DFT results

According to r2SCAN meta-GGA, CdBeTe2 (P-4m2) has a net spin moment of 0.00 μ_B/atom. At the r2SCAN meta-GGA level, barium calcium tungstate (Fm3̄m) shows a ΔEf of -3.07 eV/atom. According to r2SCAN meta-GGA, the (113) surface of HfPt5Si (P4/mmm) has an electron work function of 4.92 eV. At the r2SCAN meta-GGA level, Al₁₂Pd₇ (Pm) shows a volumetric mass density of 5.69 g/cm3, a ΔE vs. competing phases of 44 meV per atom, a cohesive energy of 4.48 eV/atom and a DOS at the Fermi level of 0.28 per eV per atom.